DFT results

According to DD-r2SCANH, As substituting for N (site 2 of 4) in Sc5InN6 in Pmmm (1 in 12) has a theoretical widest gap in the density of states around EF of 1.235 eV and a theoretical gap between the highest occupied and lowest unoccupied levels of 1.235 eV.
At the vdW-DF2 level, a two-dimensional (2D) nanosheet of Cl6 Mg1 Mn2 in C2/m (2 layers) (remark: not the ground state) shows a maximum atom-resolved spin moment of 4.452 μB.
According to HSE, a Sb dopant on a P site in chalcopyrite magnesium silicon phosphide in I-42d (1 in 32) has a theoretical widest gap in the density of states around EF of 1.849 eV and a theoretical gap between the highest occupied and lowest unoccupied levels of 1.849 eV. In the lab, undoped MgSiP2 (chalcopyrite, I-42d) shows a band gap of 2.03 eV.
At the HISS level, the Cl1 F3 Pd1 Rb2 (1 1 0) surface in Amm2 (5.3 Å film) shows a CBM depth below vacuum of 2.07 eV.
According to GGA-PBEsol, the Ga1 Ni2 Si1 (1 1 0) surface in P4/mmm (7.9 Å film) has a surface energy σ of 1.22 J/m².
At the GGA-PBEsol level, a N dopant on an O site in Ba2 Fe1 Hf1 O6 in Fm-3m (1 in 18) shows a unit-cell parameter a of 7.977 Å, a mean distance between the dopant and its 2 nearest neighbours of 1.964 Å and a volume change per atom of 0.544 %.
According to HISS, the (010) surface of Cd3ZnS3Te in Cm (8.3 Å film) has an ionisation energy of 6.67 eV.
According to PET-OMAD-S (machine-learned potential), a Ge dopant on a Ga site (5-fold site) in Au2 Ga2 Sr1 in Cmme (1 in 12) has a ΔE_sub of 0.13 eV.
At the SevenNet-l3i5 (machine-learned potential) level, a Sn dopant on a Sc site (site 2 of 4) in O9 Sc4 Sr3 in R3 (1 in 8) shows a ΔE_sub of 5.84 eV.
At the vdW-DF3-opt1 level, the Ga2 Pd2 Sc1 Y1 (11-20) surface in P-3m1 (4.4 Å film) shows a work function Φ of 4.27 eV.
At the r²SCAN level, the As3 Cd2 K1 Zn2 (11-20) surface in R-3m (6.3 Å film) shows a surface energy σ of 0.52 J/m².
At the PET-OMat-S (machine-learned potential) level, the Ru2 W1 Zn1 (1 1 0) surface in Fm-3m (6.4 Å film) shows a surface energy σ of 2.44 J/m².